At the HSE06 level, a 2D sheet of NiCO$_{5}$ (P1, No. 1) (layer number N = 1) (remark: doubtful: the run may have ended in a false, metastable or unconverged electronic or spin state) shows an ionization potential of 6.61 eV.
At the HISS level, a (100)-oriented surface of VCs$_{3}$O$_{2}$S$_{2}$ (Imm2, No. 44) (film thickness 6.5 Å) shows an ionization potential of 4.80 eV.
According to r2SCAN, a (110)-oriented surface of Ta$_{2}$S$_{3}$ (P2$_{1}$/m, No. 11) (film thickness 11.4 Å) has an ionization potential of 3.43 eV.
At the HSE06 level, a (311)-oriented surface of α-calcium difluoride (film thickness 9.8 Å) shows an ionization potential of 8.91 eV. When CaF2 (Fm-3m) is measured, the ionisation energy is 11.96 eV (printed as work function, Fermi energy plus half the gap).
At the HSE06 level, a (100)-oriented surface of PbSr$_{4}$Se$_{5}$ (I4/m, No. 87) (film thickness 14.7 Å) shows an ionization potential of 4.61 eV.
At the mBEEF level, a (100)-oriented surface of ordered Mg$_{0.75}$Zn$_{0.25}$O (Imm2, No. 44) (film thickness 5.2 Å) shows an ionization potential of 5.49 eV.
According to LDA, a (010)-oriented surface of sodium carbodiimide (C2/m, No. 12) (film thickness 9.9 Å) has an ionization potential of 4.56 eV.
At the LAK level, a substitutional oxygen impurity at the sulfur site in a sheet of BiSF (25% O doping) (remark: doubtful) shows an ionization potential of 7.27 eV.
According to PBEsol, the (10-10) surface of PbSnS2 (P-3m1) (8.3 Å film) (remark: doubtful: the cells may differ in a second way, such as a distortion that only some of them made, so their differences needn't come from the stated change) has an ionization potential of 4.43 eV.
According to HSE06, the (110) surface of BaCaCdPAs (Cmc21) (12.7 Å film) has an ionization potential of 3.22 eV.
According to HSE06, the (010) surface of CdZnS2 (Cm) (3.9 Å film) has an ionization potential of 6.67 eV.
At the r2SCAN+SOC level, a (11-20)-oriented surface of LuNaSe$_{2}$ (R-3m, No. 166) (film thickness 4.0 Å) shows an ionization potential of 5.84 eV.
According to HISS+SOC, a (010)-oriented surface of BiCuSrSe$_{3}$ (P2$_{1}$/m, No. 11) (film thickness 6.1 Å) has an ionization potential of 5.16 eV.
According to HISS, a 2D sheet of chromium thiochloride (P3m1, No. 156) (2 layers thick) (remark: doubtful) has an ionization potential of 8.47 eV.
At the HISS level, the (110) surface of MnCoO4 (Imma) (8.0 Å film) (remark: doubtful: this k-mesh is coarse for a metal) shows an ionization potential of 7.90 eV.
At the r2SCAN level, a (001)-oriented surface of TlO$_{4}$Br (Pnma, No. 62) (film thickness 3.8 Å) shows an ionization potential of 7.84 eV.
According to LDA, a 2D sheet of PbCa$_{2}$Br$_{6}$ (C2/m, No. 12) (layer number N = 1) has an ionization potential of 7.53 eV.
According to MS1, a (101)-oriented surface of Ga$_{2}$Sr$_{3}$O$_{6}$ (I4/mmm, No. 139) (film thickness 11.3 Å) has an ionization potential of 4.88 eV.
According to MGGAC, the (100) surface of Ti2PtSi2 (P4/mbm) (6.2 Å film) has an ionization potential of 4.12 eV.
According to MS0, a (010)-oriented surface of HgAg$_{2}$GeSe$_{3}$Te (Cm, No. 8) (film thickness 12.6 Å) has an ionization potential of 5.72 eV.
At the r2SCAN+rVV10 level, Y substituting for La in a sheet of LaFI2 (1 in 9) shows an ionization potential of 6.76 eV.
According to LDA, a 2D sheet of 12H-cadmium diiodide (P-3m1, No. 164) (layer number N = 1) has an ionization potential of 6.15 eV.
At the r2SCAN level, a (001)-oriented surface of dipotassium hexabromoosmate (C2/m, No. 12) (film thickness 11.9 Å) shows an ionization potential of 5.28 eV.
At the r2SCAN level, a (001)-oriented surface of PbTe$_{2}$ (Pnnm, No. 58) (film thickness 9.5 Å) shows an ionization potential of 4.59 eV.